Computed values

When the F–Ta complex (FO–TaHf) in ordered Hf0.5Zr0.5O2 in Pc (polar orthorhombic phase, Hf and Zr in alternate (001) planes, charge -2, on the O site with 2 Hf at 2.13 to 2.25 Å and 2 Zr at 2.13 to 2.26 Å, atom: Hf with 6 O at 2.05 to 2.21 Å and 1 F at 2.18 Å, 2.2 Å from the defect) is calculated with r2SCAN ΔSCF (remark: such values missed their lab check, which had only other elements; the frozen core may make Hf's shifts 10 to 20% too large), the Hf 4f BE shift due to initial-state effects, relative to the perfect lattice is -0.13 eV.

When a Hf atom (bonded to 4 O at 2.04 to 2.15 Å and 2 N at 2.37 to 2.41 Å; 3.1 Å from the defect's centre; 0.9 Å into the amorphous HfO2 from the interface at the N face (000-1) of GaN) at an N dangling bond (backed by three Ga) (charge 0; spin moment 1 μB; 1.2 Å into the GaN from the interface at the N face (000-1) of GaN) in a stack of HfO2-on-GaN heterostructure with (0001) substrate orientation is calculated with PBEsol ΔSCF on HSE06 geometries (remark: atoms' shifts narrowly missed their lab check; one small model of the interface; the frozen core made Hf's shifts 21% too large in test molecules), the initial-state Hf 4f binding energy shift relative to the same atom in the defect-free structure is -0.06 eV and the final-state relaxation contribution to the Hf 4f BE shift vs. the same atom with no defect is -0.03 eV.